## BaBe(OH)4 in I41/a
r2SCAN+rVV10 results
energy of formation: -1.9 eV/atom

## LiIrH8 in I-4
r2SCAN+D4 results
energy of formation: -0.1 eV/atom

## Cs2HgFeC6N6 in Fm-3m
r2SCAN+rVV10 results
energy of formation: 0.0 eV/atom

## AuRbO3 in Pm-3m, non-spin-polarized
r2SCAN meta-GGA results
energy of formation: -0.2 eV/atom

## NH4NiF3 in I4/mcm
r2SCAN meta-GGA results
energy of formation: -1.4 eV/atom

## InSc2KSe4 in C2/m
r2SCAN+rVV10 results
energy of formation: -1.6 eV/atom

## lanthanum copper oxyselenide in P4/nmm
r2SCAN+rVV10 results
energy of formation: -2.2 eV/atom

## ZrCs3As2 in Ibam
r2SCAN+rVV10 results
energy of formation: -0.7 eV/atom

## Nb3U in Fm-3m
r2SCAN meta-GGA results
energy of formation: 0.1 eV/atom

## orthorhombic cesium lead bromide
r2SCAN+rVV10 results
energy of formation: -1.5 eV/atom

## defect chalcopyrite cadmium thiogallate
r2SCAN+rVV10 results
energy of formation: -0.8 eV/atom

## Sb7AsO12 in R3m
r2SCAN meta-GGA results
energy of formation: -1.4 eV/atom

## Mn6Cr2O9 in R-3
r2SCAN+U results
energy of formation: -2.0 eV/atom

## GaAgCs2C6 in Amm2
r2SCAN meta-GGA results
energy of formation: 0.4 eV/atom

## MgCa2Li3 in P6_3/mmc
DFT (PBE) results
energy of formation: -0.1 eV/atom

## LuMg2TaO6 in Cm
HSE06 hybrid DFT results
energy of formation: -3.0 eV/atom